{"compound": "hexagonal TiCr₂AlC₂ (titanium chromium aluminum carbide)", "space_group": "P6₃/mmc", "system": "sheared by +2.25% between the [112̄0] and [0001] axes", "method": "HSE06", "electronic DOS in a window of about ±0.4 eV centered on the Fermi energy [states/eV per atom]": 0.259, "degree of spin polarisation around E_F [%]": 17.82, "largest single-site spin moment (m_max) [Bohr magnetons]": 2.135}